When a two-dimensional structure of Bi1 Sb5 Te9 [#8] (1-layer-thick film) is calculated with PBE+D3(BJ), the electron effective mass m* is 0.10 mₑ.
We ran r2SCAN+D3(BJ) on a two-dimensional structure of S1 Se1 W1 [#164] (2 monolayers) (remark: doubtful) and found that its electron effective mass m* is 0.33 mₑ.
We ran vdW-DF-C09 on SiV2MoO10 [P-4] (remark: doubtful) and found that its electron effective mass m* is 1.95 mₑ.
We ran GGA-PBE on Ba1 Hf1 O6 Sn1 Sr1 [#82] and found that its electron effective mass m* is 0.38 mₑ.
We ran PW91 on Cs2 Se3 [#36] and found that its electron effective mass m* is 0.54 mₑ.
When Cd2 Mg3 Te10 Zn5 [#6] is calculated with GGA-PBEsol, the electron effective mass m* is 0.10 mₑ.
When ordered AlP$_{0.25}$As$_{0.75}$ [#121] is calculated with GGA-PBEsol, the electron effective mass m* is 0.30 mₑ.
When bismuth oxyiodide [#62] is calculated with LDA, the electron effective mass m* is 0.45 mₑ.
We ran LDA on alpha-molybdenum ditelluride and found that its electron effective mass m* is 0.48 mₑ.
We ran GLLB-SC on ordered WS$_{0.5}$Se$_{1.5}$ [#11] (remark: doubtful) and found that its electron effective mass m* is 0.49 mₑ.
We ran GGA-PBEsol on ordered Cs$_{0.75}$K$_{0.25}$F [#221] and found that its electron effective mass m* is 0.44 mₑ.
We ran GGA-PBEsol on Ga2 Nb1 O8 Ta1 [#122] and found that its electron effective mass m* is 0.56 mₑ.
When Al1 Ga4 In2 O12 Sc1 [#1] is calculated with GGA-PBEsol, the electron effective mass m* is 0.28 mₑ.
We ran PBE+D3 on Cd2 Mg1 O5 Zn2 [#8] and found that its electron effective mass m* is 0.12 mₑ.
We ran r²SCAN on Cd1 Mg1 Mo2 O8 [#3] and found that its electron effective mass m* is 1.69 mₑ.
When Li4Ag4S3O [Imm2] is calculated with GGA-PBEsol, the electron effective mass m* is 0.38 mₑ.